{"compound": "Hf4N4SO", "space_group": "Cmmm", "method": "DFT-r2SCAN", "average distance d_avg from S to the 2 nearest atoms [angstrom]": 2.295}
{"compound": "ordered RaMg2Se2.5S0.5", "space_group": "C2", "method": "DFT-HSE06", "average distance d_avg from S to the 2 nearest atoms [angstrom]": 2.527, "average distance d_avg from Se to the 2 nearest atoms [angstrom]": 2.611}
{"compound": "Ba2Bi2O2TeS2", "space_group": "C2/m", "method": "DFT-HSE06", "average distance d_avg from S to the 2 nearest atoms [angstrom]": 2.769, "average distance d_avg from Te to the 2 nearest atoms [angstrom]": 3.196}
{"compound": "MgBe2S3", "space_group": "Cc", "method": "DFT-r2SCAN", "average distance d_avg from S to the 2 nearest atoms [angstrom]": 2.129}
{"compound": "BeCdGeSO3", "space_group": "P1", "method": "DFT-r2SCAN", "average distance d_avg from S to the 2 nearest atoms [angstrom]": 2.278}
{"compound": "ordered P2Se0.5S0.5", "space_group": "P-1", "method": "r2SCAN+D3(BJ)", "average distance d_avg from S to the 2 nearest atoms [angstrom]": 2.163}
{"compound": "ordered SiTe0.5S1.5", "space_group": "C2", "method": "DFT-r2SCAN", "average distance d_avg from S to the 2 nearest atoms [angstrom]": 2.147, "average distance d_avg from Te to the 2 nearest atoms [angstrom]": 2.500}
{"compound": "ordered Cs2CdSe1.5S0.5", "space_group": "Cm", "method": "DFT-HSE06", "average distance d_avg from S to the 2 nearest atoms [angstrom]": 2.582, "average distance d_avg from Se to the 2 nearest atoms [angstrom]": 2.700}